DFT results

## Ba3P (P63/mcm), at 6 GPa
r2SCAN results
relative volume change: -43.08 %